| Compound | Symmetry | Functional | Result |
|---|---|---|---|
| CaGa2Zn5 | Immm, orthorhombic | DFT-r2SCAN | interband contribution to ε_2 at 3 eV 21; interband contribution to ε_2 at 5 eV 4.9 |
| InPt4Sb3Sr2 | P-4m2, tetragonal | DFT-r2SCAN | interband contribution to ε_2 at 0.5 eV 53; interband contribution to ε_2 at 0.75 eV 34; interband contribution to ε_2 at 1 eV 21; interband contribution to ε_2 at 1.25 eV 15; interband contribution to ε_2 at 1.5 eV 15; interband contribution to ε_2 at 2 eV 14 |